First-principles data

MnIn2AlO6 (R3, No. 146) / AM05 / net magnetic moment 0.40 μB/atom